formula & symmetry & system & method & result \\
\hline
K$_{3}$TlCe$_{2}$S$_{6}$ & C2/m & - & r2SCAN+rVV10 shifted to the HSE06 gap & n$_{∞}$ 2.46; ε$_{∞}$ 6.03; refractive index n (λ = 589 nm) 2.67; optical birefringence (λ → ∞) 0.448; Δn(589 nm) 0.645; photon energy hν at the 1 per micron onset of direct absorption 1.44 eV \\
KAgSO$_{4}$ & P31c & - & r2SCAN + SOC & r2SCAN gap with SOC 3.06 eV \\
PbLu$_{2}$Te$_{4}$ & P2/m & - & r2SCAN+rVV10 & number of 5s electrons per tellurium atom in filled states 1.7; DOS-weighted average of E − E$_{VBM}$ over occupied Te 5s states -10.68 eV; number of 5p electrons per tellurium atom in filled states 4.5; DOS-weighted average of E − E$_{VBM}$ over occupied Te 5p states -2.11 eV \\
CaBiOsO6 & P-31c & 189Os Mössbauer spectrum & r²SCAN & Os isomer shift relative to a ¹⁸⁹Ir source -1.38 mm/s \\
CH$_{2}$N$_{6}$O$_{2}$ & P$\bar{1}$ & - & r2SCAN + SOC & r2SCAN gap with SOC 3.52 eV \\
rutile-type PdF2 & P42/mnm & - & r²SCAN & C$_{11}$ 101 GPa; C$_{12}$ 95.8 GPa; C$_{13}$ 90.4 GPa; C$_{33}$ 165 GPa; C$_{44}$ 18.0 GPa; C$_{66}$ 81.6 GPa \\
Li$_{3}$TeI & P2$_{1}$/m & - & r2SCAN+rVV10 shifted to the HSE06 gap & n$_{∞}$ 1.99; ε$_{∞}$ 3.96; refractive index n (λ = 589 nm) 2.07; optical birefringence (λ → ∞) 0.018; Δn(589 nm) 0.024; Abbe value 19 \\
Te (tellurium) & C2/m & - & r2SCAN+rVV10 & hyperbolic bandwidth 0.24 eV; interband ε$_{2}$ averaged over 800–2500 nm 138 \\
KHgAs & P6$_{3}$/mmc & - & r2SCAN+rVV10 & average atomic basin volume of potassium from Bader analysis 21.5 Å³; average atomic basin volume of mercury from Bader analysis 31.2 Å³; average atomic basin volume of arsenic from Bader analysis 34.2 Å³ \\
C$_{3}$H$_{9}$NO$_{3}$S & P2$_{1}$2$_{1}$2$_{1}$ & - & r2SCAN+rVV10 & electron effective mass 2.10 m0 \\
MgCu$_{4}$Sb$_{2}$ & P4$_{2}$/mnm & - & HSE06 & theoretical VBM–CBM gap 0.00 eV \\
InZrTe$_{2}$ & P$\bar{3}$m1 & - & r2SCAN+rVV10 & Drude plasma energy ħΩ_p 3.64 eV; Fermi velocity v$_{F}$ (rms) 6.04 ×10⁵ m/s; ρ·λ 23.1 ×10⁻¹⁶ Ω m²; min. plasma freq. 2.84 eV; ħω_p (max) 3.98 eV; resistivity × MFP along the best axis 19.2 ×10⁻¹⁶ Ω m² \\
Mg$_{2}$Cu$_{3}$Ge & P6$_{3}$/mmc & - & r²SCAN & Drude plasma energy ħΩ_p 5.22 eV; Fermi velocity v$_{F}$ (rms) 8.53 ×10⁵ m/s; ρ·λ 15.7 ×10⁻¹⁶ Ω m²; min. plasma freq. 4.45 eV; ħω_p (max) 6.50 eV; resistivity × MFP along the best axis 10.1 ×10⁻¹⁶ Ω m² \\
ZrTiC$_{2}$ & R$\bar{3}$m & - & r²SCAN & nearest-neighbour Ti–C distance 2.22 Å; nearest-neighbour Zr–C distance 2.31 Å \\
Sc$_{4}$SiAsSe$_{2}$ & P2/m & - & r²SCAN & mean atomic volume 20.6 Å³/atom \\
Y$_{5}$Ni$_{2}$Ge & I4/mcm & - & r²SCAN & ε″ (interband, 3 eV) 11; ε″ (interband, 5 eV) 6.2 \\
NbHTeSe & R3m & - & r2SCAN+rVV10 & m$_{e}$* (DOS) 1.8 m0; CB effective density of states at 300 K 6e+19 cm⁻³; gap to the next-higher conduction band 0.92 eV; m$_{h}$* 0.85 m0; hole density-of-states effective mass 2.6 m0; effective DOS N$_{v}$ (T = 300 K) 1e+20 cm⁻³ \\
BaIrZn$_{2}$Sn & P4/mmm & - & r²SCAN & number of 5s electrons per tin atom in filled states 1.6; Sn 5s-band center vs. E$_{F}$ (occupied states) -7.91 eV; number of 5p electrons per tin atom in filled states 3.4; Sn 5p-band center vs. E$_{F}$ (occupied states) -2.88 eV \\
alpha-SrGe(PO$_{4}$)$_{2}$ & - & - & r²SCAN & C$_{11}$ 105 GPa; C$_{12}$ 56.8 GPa; C$_{13}$ 28.5 GPa; C$_{22}$ 265 GPa; C$_{23}$ 82.0 GPa; C$_{33}$ 172 GPa \\
La6Cu8P8O3 & C222 & - & r²SCAN & resistivity–mean free path product along the worst axis 375 ×10⁻¹⁶ Ω m² \\
AcCdSi & Imma & - & r²SCAN & smallest silicon–silicon separation d$_{min}$ 2.43 Å; nearest-neighbour Cd–Si distance 2.69 Å; nearest-neighbour Ac–Si distance 3.36 Å \\
Cu2Au6Ge & C2/m & - & r²SCAN & mean net atomic charge of Cu from Bader analysis 0.40 e; mean net atomic charge of Au from Bader analysis -0.21 e; mean net atomic charge of Ge from Bader analysis 0.47 e \\
Sc$_{4}$TiCo$_{5}$ & P4/mmm & - & r²SCAN & ε″ (interband, 0.5 eV) 31; ε″ (interband, 0.75 eV) 22; ε″ (interband, 1 eV) 16; ε″ (interband, 1.25 eV) 14; ε″ (interband, 1.5 eV) 13; ε″ (interband, 2 eV) 17 \\
Al$_{2}$V$_{2}$O$_{7}$ & C2/c & - & r2SCAN+U & hole eff. mass (20° from a) 2.5 m0; valence-band hole effective mass at an angle of 20° to the reciprocal axis c* 5.8 m0; m$_{h}$* (∥ b) 6.7 m0 \\